## InGaZnO4 (space group R3m)
PBE0 results
calculated widest gap near the Fermi level: 3.685 eV
calculated gap between filled and empty levels: 3.685 eV
measured: InGaZnO4 (phase not stated): band gap = 3.4 eV